With DFT-r2SCAN, we obtain for Ca2PdRh in Fm-3m (remark: doubtful) a Fermi velocity averaged over the Fermi surface of 7.525 10⁵ m/s.
Calculations on Ba2CaSr in F-43m with rev-vdW-DF2 (remark: doubtful) yield a Fermi velocity averaged over the Fermi surface of 2.074 10⁵ m/s.